DFT results

formula & symmetry & system & functional & remark & result \\
\hline
*AlHI2 → *AlHI + *I over Cu(111) & - & - & optB88-vdW//rev-vdW-DF2 & this method puts whole depositions too far uphill; an adsorbate has partly split & surface reaction energy ΔE, each adsorbate in its own cell 0.04 eV \\
interstitial C at the asymmetric 53° GB in hexagonal close-packed Ru with boundary planes (12 -10 -2 3)/(-4 -6 10 13) & - & rank 2 among 123 sites, lowest MLIP energy first, solute density 0.77 nm⁻² & PBEsol + Landauer transport & the same calculation in r2SCAN missed its lab check on pure metals' clean boundaries & impurity-induced excess boundary resistance (resistance × area) -0.008 fΩ m²; AR 0.779 fΩ m²; R̄ for electrons incident from the (12 -10 -2 3) grain 51.5 %; R̄ for electrons incident from the (-4 -6 10 13) grain 58.8 %; Landauer conductance per unit cross-sectional area 0.7077 ×10¹⁵ S/m² \\
Rh(hfac) adsorbed on Rh(211) & - & hfac: hexafluoroacetylacetonate & rev-vdW-DF2 & - & maximum C–F bond distance in the adsorbate 1.36 angstrom \\
single tungsten adatom on a pseudomorphic silver monolayer on tungsten (110) & - & - & transition-state theory on RPBE with r²SCAN+rVV10's prefactor & not checked against measurements; the clean slab's structure differs between functionals; the added element's arrangement is assumed & k_hop per path along the easiest direction (T = 25 °C) 7.6e+07 s⁻¹; k_hop per path along the easiest direction (T = 100 °C) 5.6e+08 s⁻¹; k_hop per path along the easiest direction (T = 250 °C) 5.6e+09 s⁻¹; k_hop per path along the easiest direction (T = 400 °C) 2e+10 s⁻¹ \\
cubic Si & Fd-3m & primary Si recoil, PKA bonded to 4 Si, 144-atom supercell, T = 0 K, recoil about 3° off [-3-1-1] and 57° from the direction to a bonded neighbor, impact parameter 0.2 Å with the Si atom 4.5 Å ahead, single trajectory at a PKA energy of 22.6 eV & r²SCAN molecular dynamics & - & PKA kinetic energy at t = 3.63 fs 21.43 eV; PKA kinetic energy at t = 5.5 fs 20.25 eV; PKA kinetic energy at t = 7.42 fs 19.00 eV; PKA kinetic energy at t = 11.45 fs 17.10 eV; PKA kinetic energy at t = 16.72 fs 15.84 eV; PKA kinetic energy at t = 24.66 fs 10.78 eV \\
pristine monoclinic HfO2(-111) & - & reaction Hf* + TiCl4(g) → [1 Ti in Hf's place]* + HfCl4(g) at a top Hf atom (originally bonded to 6 O), cell area 1.31 nm² & ωB97M-V//r²SCAN+rVV10 & not checked against measurements & conversion reaction energy 0.70 eV \\
amorphous InGaZnO4 with a low mass density of 5.53 g cm⁻³ & - & O atom (bonded to 2 Ga and 1 Zn; 3.16 Å from the defect) at interstitial H (charge -1; as H on metal; nearest metals Zn at 1.7 Å, In at 1.9 Å, Zn at 3.0 Å, Ga at 3.3 Å and Ga at 3.5 Å) & HSE06 on r²SCAN geometries & such values missed their lab check; a learned potential made the glass; usually not the lowest form at this charge & nuclear quadrupole coupling constant C_Q of ¹⁷O 4.82 MHz \\
cubic Mo & Im-3m & B atoms randomly occupying interstitial sites, concentration of 12.0 per 100 host sites & r²SCAN on PBEsol geometries & - & approximate relative contribution of molybdenum to the PDOS at EF 99 %; approximate relative contribution of boron to the PDOS at EF 1 % \\
amorphous InGaZnO_x (In/Ga/Zn molar ratio 3/1/1) & - & O atom (bonded to 3 In and 1 Zn; 3.31 Å from the defect) at an O vacancy (charge 0; the missing O was bonded to 3 In and 1 Ga; nearest metals In at 1.7 Å, Ga at 1.7 Å, In at 2.6 Å, In at 2.8 Å and In at 3.5 Å) & r²SCAN & such values missed their lab check; a learned potential made the glass & nuclear quadrupole coupling constant C_Q of ¹⁷O 2.67 MHz; electric field gradient asymmetry parameter 0.23 \\
clean C54-TiSi2(001) surface & - & reaction Ru(dmbd)(CO)3 → Ru(dmbd)(CO)2* + CO* (Ru(dmbd)(CO)3 = tricarbonyl(2,3-dimethylbutadiene)ruthenium), supercell area of 1.57 nm² & RPBE//r²SCAN+rVV10 & not checked against measurements; other bonds change too; the slab has a lower form & reaction energy before product desorption, relative to the separated reactants -0.32 eV \\
bare WC(0001), ending in W & - & reaction H2 → H* + H*, at a gas pressure of 10 Pa, in a 0.88 nm² simulation cell & transition-state theory on optB88-vdW//r²SCAN+rVV10 & r2SCAN+rVV10 missed its lab check on barriers & Arrhenius activation energy for reaction from the adsorbed state (250 °C) 0.13 eV; log10[k(250 °C)/s⁻¹] for the adsorbed precursor state reacting 11.3; lg(k_rev/s⁻¹), T = 250 °C -1.8; log10 of the reactive sticking coefficient at 250 °C -0.3 \\
amorphous SiO2 with 4.1 OH per nm² & - & tetrakis(dimethylamido)hafnium adsorbed on a full inhibitor layer of butyl(dimethylamino)dimethylsilane (bound by SiMe2(nBu)(NMe2) + H* → SiC6H15* + C2H7N; 2.1 per nm²), less one molecule per cell,, 1.45 nm² cell & transition-state theory on r²SCAN+rVV10 & not checked against measurements; one patch of a glass that a learned potential made; the slab has a lower form; with estimated vibrations & molecular desorption activation energy from the local Arrhenius slope at 250 °C 1.01 eV; log₁₀ of the Arrhenius prefactor for desorption of the intact molecule, in s⁻¹, at 250 °C 19.1; log10(k_des/s⁻¹) for molecular desorption at 150 °C 7.1; log10(k_des/s⁻¹) for molecular desorption at 250 °C 9.4; log10(k_des/s⁻¹) for molecular desorption at 350 °C 10.9 \\
perovskite BaTiO3:Ga,F (1 Ga_Ti + 1 F_O per 8 f.u.) & - & most stable arrangement identified, unstressed, Cm (No. 8), pseudo-cubic frame a ≤ b ≤ c, mechanically clamped monodomain at 0 K & PBEsol & the same calculation in r2SCAN+rVV10 missed its lab check; functionals disagree over twofold along one direction; the cell is polar, so this may be a frozen ferroelectric's response & smallest principal component of the static permittivity tensor 28.1; middle eigenvalue of the static dielectric tensor 117; maximum static dielectric eigenvalue ε_max 149 \\
tetragonal (P42/nmc) Hf0.5Zr0.5O2 with Y on 6.25% of the cation sites and compensating vacancies on 1.56% of the O sites & - & clamped to the polar phase's (001) plane at -3% biaxial strain, in its own lowest orientation, one quasi-random Hf15Zr15Y2O63 cell & PBEsol & not checked against measurements & shortest cell edge in the pseudocubic setting 4.898 angstrom; intermediate pseudocubic lattice constant 5.096 angstrom; longest pseudocubic lattice parameter 5.205 angstrom \\
W-site Bi in free-standing 2H-WS2 single layer & - & - & r²SCAN+rVV10 & such values missed their lab check & (+1/0) level relative to the valence band maximum 0.04 eV; (+1/0) level's depth below the conduction band minimum 1.94 eV; vacuum-referenced (+1/0) charge transition level -5.92 eV; (0/−1) level relative to the valence band maximum 0.96 eV; (0/−1) level's depth below the conduction band minimum 1.01 eV; vacuum-referenced (0/-1) charge transition level -4.99 eV \\
amorphous InGaZnO_x (In/Ga/Zn molar ratio 1/3/2) & - & O atom (bonded to 1 Ga and 2 Zn at 1.82 to 1.97 Å), melt-quench model no. 4, without defects & r²SCAN & such values missed their lab check; a learned potential made the glass & nuclear quadrupole coupling constant C_Q of ¹⁷O 4.00 MHz; electric field gradient asymmetry parameter 0.59 \\
gaseous ethylbenzene (PhEt) & - & C atom (bonded to H and 2 C; the 2nd highest in binding energy of 3 such), isolated gas-phase molecule & PBEsol ΔSCF on r²SCAN+rVV10 geometries & - & vacuum-referenced C 1s core-level binding energy calibrated against one experimental peak 290.11 eV; carbon 1s core-electron binding energy shift (ΔCEBE) from C bonded to 4 H in gaseous CH4 -0.73 eV \\
8-formula-unit SrTiO3 perovskite supercell with 4 Ca substituted for Sr & - & Pmm2 (No. 25), one unstressed SQS cell, pseudocubic setting with a ≤ b ≤ c & PBEsol & not checked against measurements; the perovskite cell's tilts and polarity may come from its cation order; the cell is polar, so this may be a frozen ferroelectric's response; omits the quantum motion that keeps real SrTiO3 non-polar; includes local shifts around the defects & polarization P from ionic displacements and formal charges 30.5 μC/cm2 \\
4H-SiC & P63mc & interstitial Co, 4H polytype, charge 0, spin 1/2, about Cs symmetry, nucleus: Si with 4 C at 1.81 to 1.89 Å, 3.79 Å from the atom with the most spin & DD-PBE0 on HSE06 geometries & this charge is never the stable one; the isotropic part lacks core polarization & A_iso(²⁹Si) -23.4 MHz; anisotropic ²⁹Si hyperfine constant b (A∥ = a + 2b) -2.59 MHz \\
β-Ga2O3 & C2/m & oxygen-site chlorine complexed with oxygen-site carbon, charge +1, on the O site with 3 Ga at 1.84 to 1.94 Å, atom: Cl with 3 Ga at 2.27 to 2.42 Å and 5 O at 2.84 to 2.92 Å, part of the defect & r²SCAN & - & ground-state Bader charge of Cl -0.64 e \\
amorphous Si3N4 with 4.3 NH2 and 4.3 NH per nm² & - & etch step (*N)3Si(NH2) + H2O(g) → (*N)3Si(OH) + NH3(g) (H2O replacing NH2), at the Si that starts bonded to N at 1.72, N at 1.75, N at 1.77 and N at 1.77 Å, whose 1.72 Å bond breaks, 1.16 nm² cell & r²SCAN+rVV10 & its edge-sharing tetrahedra may be unusually reactive; one patch of a glass that a learned potential made; one site of one small amorphous model; the surface is metastable, as it has a lower form & highest occupied energy level of the slab relative to vacuum after the reaction step and removal of any gaseous product -4.69 eV; vacuum-aligned lowest unoccupied level of the product slab, free of gaseous products -0.87 eV; change in outward dipole moment per cell after the reaction step and removal of any gaseous product, relative to the surface before the step -0.11 e Å \\
orthorhombic Rh2Si & Pnma & 0.2 atomic percent excess rhodium & r²SCAN + transition-state theory with r²SCAN vibrations & this method missed its lab check on diffusion in compounds; a lower path may exist & Ea of the formula-unit net-transport diffusivity (not tracer) at 300 °C, ∥ a 3.36 eV; log10[Df.u. (cm² s⁻¹)] for net mass transport, not tracer diffusion, at 100 °C, ∥ a -45.3; log10[Df.u. (cm² s⁻¹)] for net mass transport, not tracer diffusion, at 300 °C, ∥ a -29.8; log10[Df.u. (cm² s⁻¹)] for net mass transport, not tracer diffusion, at 400 °C, ∥ a -25.5; pre-exponential factor of the net-transport (non-tracer) diffusion coefficient of whole formula units along the a axis 0.6 cm²/s; activation volume ΔV* of the net-transport diffusion coefficient of complete formula units along a (not a tracer coefficient) 1.02 atomic volumes \\
gas-phase dissociative electron attachment e⁻ + TeCl(NHMe) → TeCl + NHMe⁻ & - & - & r²SCAN-D4//ωB97X-D3(BJ) & not checked against measurements & thermodynamic threshold (T = 0 K) 1.77 eV \\
monoclinic O2Zr & P21/c & oxygen vacancy, charge +1, spin 1/2, on the O site with 3 Zr at a mean 2.09 Å, about C1 symmetry, nucleus: Zr with 6 O at 2.04 to 2.26 Å, 3.47 Å from the atom with the most spin & PBEsol on HSE06 geometries & not checked against measurements & CQ(⁹¹Zr) -43.1 MHz \\